* Si dangling bond (backed by three O) with added OH near the interface of nitrided SiO2 on Si(001), 5.9 Å into the amorphous SiO2 from interface 1: HISS (remark: one site in one model; shallow levels aren't counted; a lower structure may be missing) stable charge q for E_V ≤ E_F ≤ E_C of Si 0.00 e
* a Si dangling bond (backed by two N and one O) near the interface of Si4O5N2 on Si(001), 1.9 Å into the amorphous Si4O5N2 from interface 1: HSE06 (remark: one site in one model; shallow levels aren't counted) stable charge q for E_V ≤ E_F ≤ E_C of Si 1 e